DFT results

amorphous In-Ga-Zn oxide (In:Ga:Zn = 2:1:1), Zn atom (bonded to 4 O at 1.94 to 2.01 Å), defect-free, quenched sample 2 | LAK on r2SCAN geometries (remark: such values missed their lab check; a learned potential made the glass) | ⁶⁷Zn quadrupole coupling constant (C_Q): 20.6 MHz
gaseous Ru(CO)4 | ωB97X-D3(BJ) | magnitude of the dipole moment: 1.30 D
La-substituted wurtzite GaN (8.33% cation-site substitution), (0001) film, equibiaxial strain +1%, one SQS realization (Ga44La4N48), single polarization domain | DFT (PBEsol) (remark: not checked against measurements) | piezoelectric stress constant e33: 1.05 C/m2 | piezoelectric stress constant e31: -0.39 C/m2 | piezoelectric stress constant e15: -0.30 C/m2 | e31,f: -0.72 C/m2
electron-impact dissociative attachment of Al(SiCl3)Cl2 gas forming Al(SiCl3)Cl and Cl⁻ | B2GP-PLYP-D3(BJ)//ωB97X-D3(BJ) (remark: not checked against measurements) | 0 K thermochemical threshold energy: 1.36 eV
amorphous SiO2 with 4.1 OH per nm², reaction [C4H12NSi]* + Ru(acac)2(CO)2 → [C4H12NSi]Ru(acac)2(CO)* + CO (Ru(acac)2(CO)2 = bis(acetylacetonato)dicarbonylruthenium) at a full inhibitor layer of bis(dimethylamino)dimethylsilane (bound by SiMe2(NMe2)2 + H* → SiC4H12N* + C2H7N; 2.1 per nm²), 1.45 nm² cell | ωB97M-V//r2SCAN+rVV10 (remark: not checked against measurements; one patch of a glass that a learned potential made; the slab has a lower form) | apparent barrier (transition state vs. separated reactants): 0.99 eV | activation energy E_a referenced to the adsorbed state: 1.86 eV | reaction energy from the separated reactants to the adsorbed products: -0.31 eV | overall reaction energy, separated reactants to separated products: -0.11 eV
gaseous AlMe2(PH3), name: dimethyl(phosphine)aluminium | binary-encounter-Bethe (BEB) theory on Hartree-Fock orbitals with an ωB97M-V threshold (remark: not checked against measurements) | electron-impact total ionization cross section (TICS) at 8 eV: 0.886 Å² | electron-impact total ionization cross section (TICS) at 10 eV: 1.55 Å² | electron-impact total ionization cross section (TICS) at 12 eV: 2.39 Å² | electron-impact total ionization cross section (TICS) at 15 eV: 3.94 Å² | electron-impact total ionization cross section (TICS) at 20 eV: 7.46 Å² | electron-impact total ionization cross section (TICS) at 30 eV: 11.8 Å²
Al(CH3CH(CH2)CH3)2(EtCp) adsorbed on Al-terminated RuAl(100) | rev-vdW-DF2 | ZPE change on adsorption: -0.09 eV | net Bader charge of the adsorbate: -1.76 e | work function change upon adsorption at one adsorbate per 1.61 nm²: -0.04 eV | highest harmonic wavenumber of the adsorbate: 3049 1/cm
β-Si3N4, silicon-site phosphorus neighboring a hydrogen interstitial, charge -1, spin 1/2, about C1 symmetry, nucleus: Si with 4 N at 1.74 to 1.75 Å, 3.0 Å from the atom with the most spin | r2SCAN on HSE06 geometries (remark: this charge is never the stable one) | net unpaired spin inside the atomic Voronoi polyhedron: 0.008 electrons
reaction Ru(EtCp)(dmpd)(g) + 28 H2O(g) → Ru(s) + 14 CO2(g) + 38 H2(g), dmpd: 2,4-dimethylpentadienyl | RPBE//rev-vdW-DF2 (remark: this method missed its lab check, putting depositions too far uphill) | reaction energy from total electronic energies: 12.12 eV | Δ_rG at 200 °C, p_i = 1 bar for every gas: -6.41 eV | Δ_rG at 300 °C, p_i = 1 bar for every gas: -8.87 eV | Δ_rG at 400 °C, p_i = 1 bar for every gas: -11.44 eV
interstitial H in amorphous In-Ga-O with an In/Ga atomic ratio of 1/2, 180-atom cell, configuration 1 | r2SCAN + transition-state theory (remark: a learned potential made the glass; the activation energy is too high, to judge by measurements) | diffusion activation energy of the defect (charge state +1, 100–400 °C): 1.38 eV | Arrhenius pre-exponential of the diffusivity as log10(D_0 in cm²/s), q = +1, T = 100–400 °C: -1.3
a-InGaZnO (In:Ga:Zn = 1:1:4) with one O atom replaced by F, substituting for O that had Zn neighbors at 1.87, 1.92 and 1.93 Å and one In at 2.24 Å, Fermi energy at the conduction band edge, with respect to ½F2 and ½O2 | r2SCAN meta-GGA (remark: a learned potential made the glass; not checked against measurements; one site in one model; in a larger cell the conduction band may take its electrons) | formation energy of the defect in the -1 charge state: 0.58 eV
amorphous In-Ga-Zn oxide (In:Ga:Zn = 1:4:1), Ga atom (neighbours O at 1.81, 1.83, 1.83 and 1.86 Å; nearest metal Zn at 3.07 Å; 4.37 Å from the defect) at an O vacancy (charge +1; the missing O was bonded to 2 Ga and 1 Zn; nearest metals Zn at 1.8 Å, Ga at 1.8 Å, Ga at 2.3 Å, Zn at 3.5 Å and In at 3.6 Å) | LAK on r2SCAN geometries (remark: a learned potential made the glass; this form is never the stable one in HSE06) | atomic s spin population ρ_s in the PAW sphere: 0.003 electrons | atomic p spin population (PAW sphere): 0.003 electrons | d component of the site-projected spin magnetisation (PAW sphere): 0.001 electrons
Cu in Fm-3m, Ru solute atom at the (100) surface, (9 -1 1) vicinal without reconstruction, 11.4 Å wide terraces separated by steps running along [011], Ru–Ru spacing 7.6 Å parallel to the steps, with respect to Ru replacing an outermost-layer Cu atom midway between steps | r2SCAN+rVV10 on rescaled PBEsol geometries (remark: not checked against measurements; a single point with large forces left, so relaxing it would change the energy; relaxed with another moment than this method's) | relative energy of the solute on a step-edge Cu lattice site: 0.12 eV | site energy for substitution of a top-layer Cu atom at the foot of the step: -0.33 eV | site energy as a step-attached adatom (extra Cu atom referenced to the bulk): 0.60 eV | relative energy of the adatom-on-terrace configuration (additional Cu atom taken at the bulk energy per atom): 1.22 eV
gas-phase reaction GaF3(thf) → GaF3 + THF, thf: tetrahydrofuran | r2SCAN-D4//PBE0-D3(BJ) (remark: this method missed its lab check) | bond dissociation enthalpy, ΔH_298: 137.7 kJ/mol
amorphous indium gallium oxide with an atomic In:Ga ratio of 1:5, O atom (bonded to 1 In and 2 Ga at 1.87 to 2.12 Å), quenched structure 1, no defects | r2SCAN with semicore states (remark: such values missed their lab check; a learned potential made the glass) | ¹⁷O quadrupole coupling constant (C_Q): 5.83 MHz
an O vacancy near the interface of Al2O3 on Al0.25Ga0.75N(0001), 3.6 Å into the amorphous Al2O3 from interface 1, the Ga face, (0001), of Al0.25Ga0.75N against Al2O3, at a site bonded to 3 Al | HSE06 hybrid DFT (remark: one site in one model; includes a wider rearrangement of the stack; not converged with the cell's size; a lower structure may be missing; this method missed its lab check; includes rebonding) | configuration coordinate displacement ΔQ for the +2/0 transition: 12.4 amu^½ Å
the reaction CH3C(O)CC(CH3)O* → CH3C(O)CC(CH2)O* + H* on Ir(211) | harmonic transition-state theory on RPBE//rev-vdW-DF2 (remark: the barrier may be too low, as DFT didn't follow the whole path) | log10 k_f(200 °C) in s⁻¹: 1.4 | log10 k_f(300 °C) in s⁻¹: 3.2 | log10 k_f(400 °C) in s⁻¹: 4.6 | log₁₀(k_−1/s⁻¹), reverse step, per site with θ = 1 for each reacting adsorbate, T = 300 °C: 7.9
BF3 adsorbed on fluorinated α-Al2O3(0001), with 15.3 bridging F per nm², coverage 0.73 per nm², intact | HSE06-D3//r2SCAN+rVV10 (remark: not checked against measurements) | electronic adsorption energy ΔE_ads, exothermic negative: -0.20 eV
YB2C2 in P4/mbm, r²SCAN geometry | DFT (PBEsol) | areal ballistic conductance for transport normal to the (001) plane: 0.555 ×10¹⁵ S/m² | areal ballistic conductance for transport normal to the (100) plane: 0.500 ×10¹⁵ S/m² | areal ballistic conductance for transport normal to the (110) plane: 0.503 ×10¹⁵ S/m² | areal ballistic conductance for transport normal to the (101) plane: 0.514 ×10¹⁵ S/m² | areal ballistic conductance for transport normal to the (111) plane: 0.516 ×10¹⁵ S/m²
unsupported 6-cation-layer (100) slab cleaved from ferroelectric o-Hf0.5Zr0.5O2 (Pca21), c-axis polarization, alternating hafnium and zirconium planes, HCl uptake of 2 per 26 Å² per side | r2SCAN+rVV10 (remark: not checked against measurements) | effective coordination number in cation layer 1, counted from the positively polarized surface: 6.4 | effective coordination number in cation layer 2, counted from the positively polarized surface: 6.6 | effective coordination number in cation layer 3, counted from the positively polarized surface: 6.7 | effective coordination number in cation layer 4, counted from the positively polarized surface: 6.7 | effective coordination number in cation layer 5, counted from the positively polarized surface: 6.7 | effective coordination number in cation layer 6, counted from the positively polarized surface: 6.4
clean W(110), full inhibitor layer of (dimethylamino)dimethyl(octyl)silane (bound by SiMe2(nOct)(NMe2) → SiC11H26N* + CH3*), 1.3 molecules per nm² in a 1.48 nm² surface cell | RPBE//r2SCAN+rVV10 (remark: r2SCAN+rVV10 missed its lab check on layers' densities and losses; this form may be reached only by further steps) | layer-averaged reaction energy per molecule: 0.38 eV | reaction energy of putting back the most weakly held molecule: 0.75 eV
gaseous ZrCpH3⁺, doublet, rearranged, cation of: (cyclopentadienyl)trihydridozirconium | ωB97X-D3(BJ) | charge on the Zr atom from Hirshfeld population analysis (HPA): 0.78 e | integrated spin density on the Zr atom (Hirshfeld partitioning): 0.79
tetragonal (P42/nmc) Hf0.5Zr0.5O2 doped with 6.25 at.% Si (cation basis), zero pressure, one Hf15Zr15Si2O64 SQS | r2SCAN+rVV10 (remark: not checked against measurements; the tetragonal cell is distorted, and is tetragonal only on average; the cell is held, and may deform if free) | mean high-frequency relative permittivity: 4.81
2H-phase MoSe2 (P63/mmc) with 6.25% substitution of P for Se (dopant density 2.0×10²¹ cm⁻³), layered bulk, periodic dopants (q = 0), undoped r2SCAN+rVV10 cell, w/o SOC | TASK on r2SCAN+rVV10 geometries (remark: not checked against measurements; its carriers are neither clearly free nor bound; the valence band edge is ill-defined) | ΔE on doping of the lowest split VBM level: -0.486 eV | spectral weight of the lowest VBM-derived level: 28 % | doping-induced shift of the second-lowest sublevel of the split valence band edge: 0.411 eV | SW of the 2nd-lowest VBM sublevel: 68 %
InGaZnO4 (amorphous, quench rate = 3 K/ps), Ga atom (neighbours O at 1.80, 1.84 and 1.91 Å; H at 1.59 Å; nearest metal Ga at 3.02 Å; 1.59 Å from the defect) at an O vacancy holding one H (charge -1; as H on metal; the missing O was bonded to 2 Ga and 2 Zn; nearest metals Zn at 1.3 Å, Zn at 1.6 Å, Ga at 2.3 Å, In at 2.8 Å and Ga at 3.2 Å) | LAK on r2SCAN geometries (remark: such values missed their lab check; a learned potential made the glass; it may ionize in a larger cell; metals trap two of the electrons, and in HSE06 such forms are almost never as stable as charge +1) | C_Q (e²qQ/h) of ⁷¹Ga: 20.4 MHz | EFG tensor asymmetry: 0.47
interstitial H near the interface of h-BN on monolayer MoS2, 3.6 Å into the h-BN from interface 2, bonded to 1 N at charge +1, bonded to 2 B at charge -1 | HSE06+D3(BJ) (remark: one site in one model) | integrated spin density in charge state 0: 1 μB | nearest-neighbor distance of the H atom, to B, charge state 0: 1.383 Å | Q(H) from IAO analysis, charge state 0: 0.12 e | largest atomic Hirshfeld spin population, on H, charge state 0: 0.30 μB
Te-I, hydrogen at a substitutional site | DD-RSH-CAM | nearest-neighbour distance d_NN of H (neighbour: Te), charge +1: 1.71 Å | H displacement from the ideal lattice site, charge state +1: 1.25 Å | nearest-neighbour distance d_NN of H (neighbour: Te), charge -1: 1.69 Å | H displacement from the ideal lattice site, charge state -1: 1.24 Å
Sc,F-codoped polar orthorhombic Hf0.5Zr0.5O2 (Pca2₁) with Sc on 6.25% of cation sites and F on 3.12% of anion sites, zero pressure, one Hf15Zr15Sc2O62F2 SQS | r2SCAN+rVV10 | mean Born charge of scandium: 3.96 e | mean Born charge of hafnium: 5.22 e | mean Born charge of zirconium: 5.30 e | mean Born charge of oxygen: -2.62 e | mean Born charge of fluorine: -1.54 e
a single Mo adatom on Nb(110) | transition-state theory on RPBE with r2SCAN+rVV10's prefactor (remark: the same calculation in r2SCAN+rVV10 missed its lab check on barriers) | rate constant k_hop(25 °C) per path, easiest direction: 320000 s⁻¹ | rate constant k_hop(100 °C) per path, easiest direction: 7.3e+06 s⁻¹ | rate constant k_hop(250 °C) per path, easiest direction: 2.6e+08 s⁻¹ | rate constant k_hop(400 °C) per path, easiest direction: 1.9e+09 s⁻¹
As dangling bond (back-bonds to one As, one Ga and one In) near Al2O3 on In0.5Ga0.5As(001) with an As-terminated surface, 1.3 Å into the In0.5Ga0.5As from interface 1, the upper As-terminated (001) face of In0.5Ga0.5As against Al2O3, total charge 0, reaction: As• + H2O → As-OH + H | r2SCAN + transition-state theory with a kT/h prefactor (remark: one path at one site in one model; the released atom ends up bonded, not free; an end point may not be fully relaxed; more than one step, with one saddle converged; not checked against measurements) | log10 of the ZPE-corrected reverse rate constant in s⁻¹ at 125 °C: 9.5 | log10 of the ZPE-corrected reverse rate constant in s⁻¹ at 400 °C: 11.1
CH3C(CH3)NH on Si-terminated hexagonal MoSi2(10-11) | optB88-vdW//rev-vdW-DF2 (remark: the same calculation in rev-vdW-DF2 missed its lab check) | adsorbate binding energy (negative = attractive): -1.94 eV | formation energy E_f with respect to gaseous CH4, NH3 and H2: 1.14 eV
gas-phase transition structure for abstraction by Cl from AlH(CH3)2, forming AlH(CH2)(CH3) and HCl, reaction path with 2S+1 = 2 | ωB97X-D3(BJ) | unsigned imaginary frequency ν_i: 151 1/cm | length of the additional Al-Cl bond between the two reactants: 2.65 Å | Mayer bond order of the additional Al–Cl bond between the two reactants: 0.32 | net charge of the first reactant fragment from Hirshfeld population analysis: 0.03 e | net unpaired spin population on the atoms from the first reactant: 0.89